Computed values

At the DFT (LDA) level, AlAs shows a Hill-averaged shear modulus GH of 42.79 GPa, a Hill Young's modulus EH of 107.7 GPa, a C11 of 113.2 GPa, a C12 of 54.92 GPa and a C44 of 55.39 GPa. As measured, AlAs (F-43m) has a shear modulus of 42.4 GPa, a Young's modulus of 116 GPa, a C11 of 119.3 GPa (zinc blende, 300 K), a C12 of 57.2 GPa (zinc blende, 300 K) and a C44 of 57.2 GPa (zinc blende, 300 K). At the PET-OMAD-S+D3(BJ) (machine-learned potential) level, tetragonal Al₂SbAs (P-4m2) (1/1 superlattice) shows a Hill-averaged shear modulus GH of 32.41 GPa and a Hill Young's modulus EH of 82.85 GPa. At the PET-OMat-S+D3(BJ) (machine-learned potential) level, trigonal Hg₂Zn₂Se₂TeS (P3m1) (1/1 superlattice) shows a Hill-averaged shear modulus GH of 16.36 GPa, a Hill Young's modulus EH of 44.41 GPa, a C11 of 68.59 GPa, a C12 of 41.40 GPa, a C13 of 37.55 GPa and a C33 of 101.8 GPa. According to MACE-MPA-0 (machine-learned potential), Ta2WCo (Fm-3m) has a Hill-averaged shear modulus GH of 84.79 GPa, a Hill Young's modulus EH of 228.5 GPa, a C11 of 368.3 GPa, a C12 of 190.4 GPa, a C44 of 82.14 GPa and an ω_max(Γ) of the simulation cell of 197.3 cm⁻¹. According to EAM (force field), NiAgCu2 (I4/mmm) has a Hill-averaged shear modulus GH of 20.65 GPa, a Hill Young's modulus EH of 58.40 GPa, a C11 of 123.7 GPa, a C12 of 102.7 GPa, a C13 of 111.7 GPa and a C33 of 124.8 GPa. According to PET-OMat-S (machine-learned potential), monoclinic CoPdPtNi₂ (Pc) (2/2 superlattice) has a Hill-averaged shear modulus GH of 85.60 GPa, a Hill Young's modulus EH of 224.1 GPa, a νH of 0.309, an isotropic aggregate VP of 5.024 km s⁻¹, a transverse acoustic velocity vT in polycrystalline form of 2.641 km s⁻¹ and a Debye temperature from elastic constants of 374.6 K. At the PET-OMAD-S (machine-learned potential) level, trigonal Be₂YNbGe₂ (P-3m1) shows a Hill-averaged shear modulus GH of 104.9 GPa, a Hill Young's modulus EH of 246.7 GPa, a C11 of 276.4 GPa, a C12 of 66.96 GPa, a C13 of 59.81 GPa and a C33 of 222.1 GPa. At the SevenNet-l3i5 (machine-learned potential) level, tetragonal MgCdZn₂O₄ (P-4m2) (1/1 superlattice) shows a Hill-averaged shear modulus GH of 32.58 GPa, a Hill Young's modulus EH of 89.49 GPa, a C11 of 178.4 GPa, a C12 of 66.48 GPa, a C13 of 107.5 GPa and a C33 of 139.6 GPa. At the PET-OMAD-S+D3(BJ) (machine-learned potential) level, trigonal Tl₂Al₂SSe₃ (P3m1) shows a Hill-averaged shear modulus GH of 18.44 GPa, a Hill Young's modulus EH of 48.16 GPa, a C11 of 75.43 GPa, a C12 of 30.56 GPa, a C13 of 24.71 GPa and a C33 of 63.41 GPa. At the PET-MAD-S 1.6+D3(BJ) (machine-learned potential) level, CsK3Cd4Sb4 (P2/m) shows a Hill-averaged shear modulus GH of 18.34 GPa, a Hill Young's modulus EH of 44.20 GPa and an ω_max(Γ) of the simulation cell of 169.3 cm⁻¹. According to MACE-MPA-0 (machine-learned potential), tetragonal KLaTiRuO₆ (P4/mmm) (2/2 superlattice) has a Hill-averaged shear modulus GH of 73.36 GPa, a Hill Young's modulus EH of 192.7 GPa, a C11 of 256.4 GPa, a C12 of 117.7 GPa, a C13 of 128.0 GPa and a C33 of 293.3 GPa. According to SevenNet-l3i5 (machine-learned potential), tetragonal ScNbRuFe (P4mm) has a Hill-averaged shear modulus GH of 36.68 GPa, a Hill Young's modulus EH of 101.7 GPa, a C11 of 242.5 GPa, a C12 of 141.4 GPa, a C13 of 124.8 GPa and a C33 of 147.3 GPa. At the PET-MAD-S 1.6 (machine-learned potential) level, trigonal Li₂Ag₃Au₃ (P-3m1) (2/2 superlattice) shows a Hill-averaged shear modulus GH of 22.25 GPa, a Hill Young's modulus EH of 61.34 GPa, a νH of 0.379, an isotropic aggregate VP of 3.128 km s⁻¹, a transverse acoustic velocity vT in polycrystalline form of 1.382 km s⁻¹ and a Debye temperature from elastic constants of 182.3 K. At the PET-OMAD-S (machine-learned potential) level, InGaPAs (P-4m2) (2 + 2 superlattice) shows a Hill-averaged shear modulus GH of 32.63 GPa, a Hill Young's modulus EH of 83.68 GPa, a C11 of 116.0 GPa, a C12 of 27.26 GPa, a C13 of 49.01 GPa and a C33 of 94.42 GPa. According to SevenNet-0 (machine-learned potential), monoclinic HfZrSn₂O₈ (P2₁) (2/2 superlattice) has a Hill-averaged shear modulus GH of 82.38 GPa, a Hill Young's modulus EH of 214.3 GPa, a νH of 0.300, an isotropic aggregate VP of 6.499 km s⁻¹, a transverse acoustic velocity vT in polycrystalline form of 3.471 km s⁻¹ and a Debye temperature from elastic constants of 492.8 K. According to SevenNet-l3i5 (machine-learned potential), triclinic Co₂Ni₂Si₃Ge (P1) (2/2 superlattice) (remark: doubtful: it relaxed to a cell whose proportions differ from the given one's by over 8%) has a Hill-averaged shear modulus GH of 45.64 GPa and a Hill Young's modulus EH of 125.2 GPa.